As measured, SrGeO3 (P-1) has a density of 4.47 g/cm³ (triclinic, direct density measurement). Within r2SCAN, SrGeO3 (P-1) is found to have a density of 4.59 g/cm³, an energy above competing phases of -40 meV/atom and a cohesive energy of 5.36 eV/atom.
Ca7Ti3Ta5N15 (P2/m) was studied in r2SCAN, where its density equals 7.26 g/cm³, its cohesive energy equals 6.20 eV/atom and its states at Fermi level equals 0.266 per eV per atom.
Cu2AgSnP7 (P21) was studied in AMSET without the carriers' screening of phonons (r2SCAN's bands fitted to HSE06's, with spin-orbit coupling), where its mobility of electrons at 600 K by AMSET equals 208 cm²/(V s), its Seebeck coefficient with 10¹⁹ electrons per cm³ at 600 K by AMSET equals -395 μV/K, its mobility of electrons at 600 K by AMSET along the second-best axis equals 228 cm²/(V s), its rate at which polar phonons scatter electrons in the pure crystal at 600 K equals 16.5 per ps, its share of polar phonons in the pure crystal's scattering of electrons at 600 K equals 85 % and its conductivity with 10¹⁹ electrons per cm³ at 600 K by AMSET equals 210 S/cm.
K2CaHgSbAs (Pmc21) was studied in r2SCAN+rVV10, where its density equals 4.96 g/cm³ and its cohesive energy equals 2.49 eV/atom.
Within HSE06, Sm3VO7 (P21/c) (remark: 4f levels left out) is found to have a theoretical band gap of 3.63 eV.
Within the bands' velocities (r2SCAN, with PBEsol's spin-orbit correction), CuSbSe (Pmn21) is found to have a plasma energy in r2SCAN, with any correction for spin-orbit coupling of 3.85 eV.
Within r2SCAN, VO (Pbcm) (temperature: 300, grain: 2) is found to have a share of the heat-carrying phonons' scattering that is by four-phonon collisions at 300 K by the Boltzmann equation in r2SCAN of 3.3 % and a free path beyond which half of the heat is carried at 300 K by the Boltzmann equation in r2SCAN of 90.6 nm.
Within HSE06 with independent particles, at long wavelengths, TaON (P21/c) (wavelength: 193) is found to have a long-wave refractive index by independent particles on HSE06's bands of 2.45 and a long-wave birefringence by independent particles on HSE06's bands of 0.134.
TiIr2Be (Fm-3m) was studied in Meep, on r2SCAN, where its wire-grid extinction ratio at 365 nm equals 53.1 dB and its wire-grid transmittance at 365 nm equals 55 %.
CuPtCrO4 (P4122) was studied in r2SCAN+U, where its volume equals 11.0 Å³ per atom.
LiGeS2 (R-3m) was studied in r2SCAN+rVV10, where its spin polarisation of the current, negative for the minority spin equals 0.00 %, its root-mean-square Fermi velocity equals 5.81 10⁵ m/s, its lowest plasma frequency of any direction equals 3.10 eV, its resistivity times mean free path equals 18.7 10⁻¹⁶ Ω m², its resistivity times mean free path, along the best axis equals 16.2 10⁻¹⁶ Ω m² and its resistivity times mean free path, along the worst axis equals 27.0 10⁻¹⁶ Ω m².
In the lab, HgTe (F-43m) shows a cohesive energy of 295 kJ/mol (heats of formation). In the lab, HgTe (zincblende, F-43m) shows a density of 8.07 g/cm³. Within r2SCAN+rVV10, HgTe (Pnma) is found to have a density of 8.41 g/cm³, an energy above competing phases of 71 meV/atom and a cohesive energy of 1.71 eV/atom.
Mg2BiN (P63/mmc) was studied in r2SCAN, where its density equals 6.42 g/cm³, its energy above competing phases equals 26 meV/atom, its cohesive energy equals 3.25 eV/atom and its states at Fermi level equals 0.09 per eV per atom.
Within r2SCAN+rVV10, ReO3F (P2/c) is found to have a bulk modulus of 21 GPa.
Within r2SCAN, Bi6UO12 (R-3) is found to have a density of 8.96 g/cm³ and a cohesive energy of 4.55 eV/atom.
Within r2SCAN+rVV10, a (001)-oriented PoSe3 surface (P2/m) is found to have an ionization energy of 6.05 eV.